{"compound": "a-In-Zn-O (cation ratio In:Zn = 1:2)", "system": "H atom (neighbours Zn at 1.67 Å (which has 3 O), Zn at 1.70 Å (3 O); nearest O at 2.61 and 2.81 Å) at an O vacancy holding one H (charge +1; as H on metal; the missing O was bonded to 1 In and 3 Zn; nearest metals Zn at 1.9 Å, Zn at 2.0 Å, In at 2.3 Å, Zn at 2.6 Å and Zn at 3.4 Å)", "method": "r²SCAN", "remark": "such values missed their lab check, which had only other elements; a learned potential made the glass", "²H QCC (C_Q) [MHz]": 0.057, "EFG asymmetry parameter η": 0.39}
{"compound": "a-In-Zn-O (cation ratio In:Zn = 5:1)", "system": "H atom (neighbours In at 1.85 Å (which has 5 O), In at 1.88 Å (5 O); nearest O at 2.62 and 2.67 Å) at interstitial H (charge -1; as H on metal; nearest metals In at 1.9 Å, In at 1.9 Å, In at 3.1 Å, In at 3.3 Å and Zn at 3.4 Å)", "method": "r²SCAN", "remark": "such values missed their lab check, which had only other elements; a learned potential made the glass; usually not the lowest form at this charge", "²H QCC (C_Q) [MHz]": 0.067, "EFG asymmetry parameter η": 0.21}
{"compound": "amorphous In-Ga-Zn oxide (In:Ga:Zn = 3:1:1)", "system": "H atom (neighbours In at 1.90 Å (which has 5 O), In at 2.00 Å (5 O); nearest O at 2.51 and 2.57 Å) at interstitial H (charge -1; as H on metal; nearest metals In at 1.9 Å, In at 2.0 Å, Zn at 2.7 Å, Ga at 2.9 Å and In at 3.4 Å)", "method": "LAK on r2SCAN geometries", "remark": "such values missed their lab check, which had only other elements; a learned potential made the glass; usually not the lowest form at this charge", "²H QCC (C_Q) [MHz]": 0.038, "EFG asymmetry parameter η": 0.65}
{"compound": "amorphous multicomponent oxide with In, Ga and Zn cations in a mole ratio of 5:1:3", "system": "H atom (of a hydroxyl; nearest O at 1.007 and 1.63 Å; its O has Zn at 2.02 Å (which has 5 O), In at 2.17 Å (5 O), In at 2.54 Å (6 O)) at interstitial H (charge -1; as a hydroxyl; nearest metals Zn at 2.3 Å, In at 2.6 Å, Ga at 2.8 Å, In at 2.9 Å and Zn at 3.0 Å)", "method": "LAK on r2SCAN geometries", "remark": "such values missed their lab check, which had only other elements; a learned potential made the glass; it may ionize in a larger cell; metals trap two of the electrons, and in HSE06 such forms are almost never as stable as charge +1", "²H QCC (C_Q) [MHz]": 0.176, "EFG asymmetry parameter η": 0.05}
{"compound": "amorphous multicomponent oxide with In, Ga and Zn cations in a mole ratio of 2:3:1", "system": "H atom (of a hydroxyl; nearest O at 0.977 and 1.74 Å; its O has Ga at 1.93 Å (which has 5 O), In at 2.14 Å (6 O)) at interstitial H (charge -1; as a hydroxyl; nearest metals In at 2.6 Å, Ga at 2.6 Å, In at 2.7 Å, Ga at 2.8 Å and In at 2.8 Å)", "method": "HSE06 on r2SCAN geometries", "remark": "such values missed their lab check, which had only other elements; a learned potential made the glass; metals trap two of the electrons, and in HSE06 such forms are almost never as stable as charge +1; includes a lasting rearrangement of the glass", "²H QCC (C_Q) [MHz]": 0.246, "EFG asymmetry parameter η": 0.04}
{"compound": "amorphous multicomponent oxide with In, Ga and Zn cations in a mole ratio of 1:4:1", "system": "H atom (of a hydroxyl; nearest O at 1.002 and 1.77 Å; its O has Ga at 1.97 Å (which has 4 O), Ga at 2.04 Å (4 O), Zn at 2.09 Å (4 O)) at interstitial H (charge -1; as a hydroxyl; nearest metals Ga at 2.3 Å, Zn at 2.6 Å, Ga at 2.6 Å, In at 2.8 Å and Zn at 2.9 Å)", "method": "HSE06 on r2SCAN geometries", "remark": "such values missed their lab check, which had only other elements; a learned potential made the glass; metals trap two of the electrons, and in HSE06 such forms are almost never as stable as charge +1; includes a lasting rearrangement of the glass", "²H QCC (C_Q) [MHz]": 0.197, "EFG asymmetry parameter η": 0.06}
{"compound": "a-In-Ga-O (cation ratio In:Ga = 2:1)", "system": "H atom (of a hydroxyl; nearest O at 0.969 and 2.30 Å; its O has In at 2.03 Å (which has 4 O), In at 2.17 Å (6 O)) at interstitial H (charge +1; as a hydroxyl; nearest metals In at 2.4 Å, In at 2.4 Å, In at 3.0 Å, Ga at 3.1 Å and Ga at 3.1 Å)", "method": "HSE06 on r2SCAN geometries", "remark": "such values missed their lab check, which had only other elements; a learned potential made the glass", "²H QCC (C_Q) [MHz]": 0.288, "EFG asymmetry parameter η": 0.10}
{"compound": "amorphous multicomponent oxide with In, Ga and Zn cations in a mole ratio of 2:1:3", "system": "H atom (of a hydroxyl; nearest O at 0.987 and 1.83 Å; its O has Zn at 1.99 Å (which has 4 O), Zn at 2.13 Å (4 O), Zn at 2.16 Å (5 O)) at interstitial H (charge +1; as a hydroxyl; nearest metals Zn at 2.3 Å, Zn at 2.5 Å, Zn at 2.5 Å, Zn at 2.6 Å and Ga at 2.8 Å)", "method": "r²SCAN", "remark": "such values missed their lab check, which had only other elements; a learned potential made the glass", "²H QCC (C_Q) [MHz]": 0.232, "EFG asymmetry parameter η": 0.01}
{"compound": "amorphous multicomponent oxide with In, Ga and Zn cations in a mole ratio of 3:2:1", "system": "H atom (of a hydroxyl; nearest O at 0.984 and 1.86 Å; its O has Zn at 1.97 Å (which has 5 O), Zn at 2.16 Å (4 O), In at 2.22 Å (6 O)) at interstitial H (charge +1; as a hydroxyl; nearest metals Zn at 2.4 Å, In at 2.5 Å, Zn at 2.5 Å, Ga at 2.6 Å and Zn at 2.7 Å)", "method": "HSE06 on r2SCAN geometries", "remark": "such values missed their lab check, which had only other elements; a learned potential made the glass", "²H QCC (C_Q) [MHz]": 0.235, "EFG asymmetry parameter η": 0.07}
{"compound": "a-Ga-Zn-O (cation ratio Ga:Zn = 1:1)", "system": "H atom (neighbours Zn at 1.74 Å (which has 3 O), Zn at 1.79 Å (4 O); nearest O at 2.54 and 2.56 Å) at interstitial H (charge -1; as H on metal; nearest metals Zn at 1.7 Å, Zn at 1.8 Å, Zn at 2.3 Å, Zn at 2.4 Å and Zn at 2.7 Å)", "method": "LAK on r2SCAN geometries", "remark": "such values missed their lab check, which had only other elements; a learned potential made the glass; usually not the lowest form at this charge; includes a lasting rearrangement of the glass", "²H QCC (C_Q) [MHz]": 0.036, "EFG asymmetry parameter η": 0.48}
{"compound": "a-In-Ga-O (cation ratio In:Ga = 1:5)", "system": "H atom (of a hydroxyl; nearest O at 0.972 and 1.96 Å; its O has Ga at 1.87 Å (which has 4 O), Ga at 2.06 Å (5 O)) at interstitial H (charge +1; as a hydroxyl; nearest metals Ga at 2.4 Å, Ga at 2.5 Å, Ga at 2.6 Å, Ga at 2.8 Å and Ga at 3.1 Å)", "method": "HSE06 on r2SCAN geometries", "remark": "such values missed their lab check, which had only other elements; a learned potential made the glass; includes a lasting rearrangement of the glass", "²H QCC (C_Q) [MHz]": 0.269, "EFG asymmetry parameter η": 0.07}
{"compound": "a-In-Ga-O (cation ratio In:Ga = 1:1)", "system": "H atom (neighbours Ga at 1.69 Å (which has 4 O), In at 2.03 Å (4 O); nearest O at 2.53 and 2.54 Å) at an O vacancy with one H 4.3 Å away (charge -1; as H on metal; the missing O was bonded to 1 In and 2 Ga; the metals nearest to the vacant site are Ga at 1.6 Å, Ga at 1.7 Å, In at 1.8 Å, Ga at 2.7 Å and Ga at 4.2 Å)", "method": "r²SCAN", "remark": "such values missed their lab check, which had only other elements; a learned potential made the glass; metals trap two of the electrons, and in HSE06 such forms are almost never as stable as charge +1", "²H QCC (C_Q) [MHz]": 0.073, "EFG asymmetry parameter η": 0.07}
{"compound": "a-In-Ga-O (cation ratio In:Ga = 3:1)", "system": "H atom (of a hydroxyl; nearest O at 0.979 and 2.14 Å; its O has In at 2.19 Å (which has 6 O), In at 2.24 Å (6 O), In at 2.48 Å (6 O)) at interstitial H (charge +1; as a hydroxyl; nearest metals In at 2.5 Å, In at 2.7 Å, In at 2.9 Å, In at 3.0 Å and In at 3.1 Å)", "method": "LAK on r2SCAN geometries", "remark": "such values missed their lab check, which had only other elements; a learned potential made the glass", "²H QCC (C_Q) [MHz]": 0.258, "EFG asymmetry parameter η": 0.04}
{"compound": "amorphous Ga2O3 (a-Ga2O3)", "system": "H atom (neighbours Ga at 1.52 Å (which has 4 O); nearest O at 2.39 and 2.53 Å) at an O vacancy with one H 2.5 Å away (charge -1; as H on metal; the missing O was bonded to 3 Ga; the metals nearest to the vacant site are Ga at 1.1 Å, Ga at 1.6 Å, Ga at 2.5 Å, Ga at 3.1 Å and Ga at 3.4 Å)", "method": "HSE06 on r2SCAN geometries", "remark": "such values missed their lab check, which had only other elements; a learned potential made the glass; metals trap two of the electrons", "²H QCC (C_Q) [MHz]": 0.084, "EFG asymmetry parameter η": 0.04}
{"compound": "a-In-Zn-O (cation ratio In:Zn = 2:1)", "system": "H atom (neighbours In at 1.98 Å (which has 5 O), In at 2.13 Å (5 O); nearest O at 2.60 and 2.64 Å) at an O vacancy holding one H (charge +1; as H on metal; the missing O was bonded to 3 In and 1 Zn; nearest metals In at 1.9 Å, In at 2.3 Å, In at 2.3 Å, Zn at 2.7 Å and In at 3.3 Å)", "method": "HSE06 on r2SCAN geometries", "remark": "such values missed their lab check, which had only other elements; a learned potential made the glass", "²H QCC (C_Q) [MHz]": 0.038, "EFG asymmetry parameter η": 0.33}
{"compound": "amorphous multicomponent oxide with In, Ga and Zn cations in a mole ratio of 10:1:1", "system": "H atom (neighbours In at 1.84 Å (which has 5 O), In at 2.24 Å (4 O); nearest O at 2.68 and 2.77 Å) at an O vacancy holding one H (charge -1; as H on metal; the missing O was bonded to 3 In; nearest metals In at 1.8 Å, In at 2.2 Å, In at 2.2 Å, In at 2.9 Å and In at 3.6 Å)", "method": "LAK on r2SCAN geometries", "remark": "such values missed their lab check, which had only other elements; a learned potential made the glass; it may ionize in a larger cell; metals trap two of the electrons, and in HSE06 such forms are almost never as stable as charge +1", "²H QCC (C_Q) [MHz]": 0.040, "EFG asymmetry parameter η": 0.50}